## Fe2HfBr10 (space group P2/c, no. 13)
r2SCAN+rVV10 results
ΔE for Br(s) release: 0.51 eV per Br atom
first-stage gravimetric bromine release capacity: 7.3 %

## GaTeBr (space group Pnnm)
r2SCAN+D4 results
ΔE for Br(s) release: 1.12 eV per Br atom
first-stage gravimetric bromine release capacity: 19.2 %

## Ca2PdBr2 (space group P-3m1)
optB86b-vdW results
remark: the crystal is unstable
ΔE for Br(s) release: 2.22 eV per Br atom

## Ba4BiBr5 (space group P2/m, no. 10)
r2SCAN+rVV10 results
remark: the crystal is unstable
ΔE for Br(s) release: 3.71 eV per Br atom